Computed values

LAK on r²SCAN geometries run on non-crystalline In-Zn oxide of metal composition In:Zn = 5:1, In atom (bonded to 5 O at 2.10 to 2.29 Å), quenched, defect-free, sample ID 2 (remark: such values missed their lab check, which had only other elements; a learned potential made the glass) finished: ¹¹⁵In NQCC (C_Q) = -146 MHz